{"formula": "monoclinic HfO2", "sg": "P21/c", "case": "La on Hf's site next to interstitial Li, charge +2, spin 1, about C1 symmetry, nucleus: Hf with 7 O at 2.04 to 2.20 Å and 1 Li at 2.51 Å, 2.08 Å from the atom with the most spin", "xc": "HSE06", "remark": "the isotropic part lacks core polarization", "smallest-magnitude principal value of the ¹⁷⁷Hf hyperfine tensor [MHz]": -10.9, "¹⁷⁷Hf principal hyperfine coupling constant (middle by magnitude) [MHz]": -11.8, "¹⁷⁷Hf A-tensor eigenvalue of largest magnitude [MHz]": -12.4}